compound & system & method & remark & ¹⁷O isotropic hyperfine coupling constant [MHz] & principal ¹⁷O HFCC (smallest in magnitude) [MHz] & intermediate-magnitude principal component of the oxygen-17 hyperfine interaction [MHz] & oxygen-17 principal hyperfine parameter A of largest magnitude [MHz] \\
\hline
InGaZnO$_4$ (amorphous) & O atom (neighbours Ga at 1.80 Å (which has 4 O), Zn at 1.93 Å (4 O), In at 2.15 Å (4 O); 3.04 Å from the defect) at an O vacancy (charge +1; the missing O was bonded to 2 In, 1 Ga and 1 Zn; nearest metals In at 2.0 Å, Zn at 2.2 Å, Ga at 2.3 Å, In at 2.8 Å and Zn at 3.2 Å) & HSE06 on r2SCAN geometries & not checked against measurements; a learned potential made the glass; it may ionize in a larger cell; this form is never the stable one in HSE06 & -77.9 & -67.5 & -67.6 & -98.5 \\